Compound  Symmetry  Theory  Result
Ra$_2$YWO$_6$  R-3m  r2SCAN+U  sizes of spin moments (with spin-orbit coupling, W) 0.42 μB
PbEu$_2$SnTe$_4$  P4/mmm  r2SCAN+rVV10  sizes of spin moments (with spin-orbit coupling, Eu) 6.83 μB
Mn$_3$Pt$_4$Ga  I4/mmm  DFT-r2SCAN  sizes of spin moments (with spin-orbit coupling, Mn) 4.04 μB
Sc8BiSb5  I-4  DFT-r2SCAN  sizes of spin moments (with spin-orbit coupling, Sc) 0.49 μB; net spin moment (with spin-orbit coupling) 5.95 μB per formula unit